Computed values

r2SCAN meta-GGA run on Co2PtNi2Al5 (space group P4/mmm), (110) surface, 4.0 Å film finished: N(E) within ~0.2 eV of EF = 0.782 states/eV per atom
optB86b-vdW run on NbNiGe (space group Pnma), (100) surface, film thickness 12.5 Å finished: N(E) within ~0.2 eV of EF = 0.864 states/eV per atom
r2SCAN+SOC run on MgCuSb (space group P63mc), (10-10) surface, 15.0 Å film finished: N(E) within ~0.2 eV of EF = 0.155 states/eV per atom
r2SCAN-L run on HfNbSn (space group I4/mmm) finished: N(E) within ~0.2 eV of EF = 0.498 states/eV per atom
r2SCAN meta-GGA run on YbAu₃ (space group Pmmn), (001) surface, film thickness 15.6 Å (remark: doubtful) finished: N(E) within ~0.2 eV of EF = 0.258 states/eV per atom
DFT (PBEsol) run on Mg₃Ir₂CuIn₃ (space group P-62m), (10-10) surface, film thickness 6.6 Å finished: N(E) within ~0.2 eV of EF = 0.470 states/eV per atom
vdW-DF3-opt2 run on SrMg₄ (space group I4/m), (101) surface, film thickness 12.8 Å finished: N(E) within ~0.2 eV of EF = 0.614 states/eV per atom
r2SCAN+rVV10+SOC run on Zr4Sn2CN (space group P-3m1) finished: N(E) within ~0.2 eV of EF = 0.386 states/eV per atom
r2SCAN+rVV10 run on MgNiIn (space group Pnma), (100) surface, film thickness 17.0 Å finished: N(E) within ~0.2 eV of EF = 0.536 states/eV per atom
DFT (PBEsol) run on Pt₄AuCu (space group P4/mmm), (110) surface, film thickness 9.8 Å finished: N(E) within ~0.2 eV of EF = 1.276 states/eV per atom
HISS run on Sc₂SbTe (space group R-3m), (11-20) surface, film thickness 6.2 Å finished: N(E) within ~0.2 eV of EF = 0.346 states/eV per atom
HSEsol run on Co₂PtNi₂ (space group C2/m) finished: N(E) within ~0.2 eV of EF = 0.372 states/eV per atom, spin polarization P close to the Fermi level = -45.75 %, maximum site-projected spin moment = 2.223 μ_B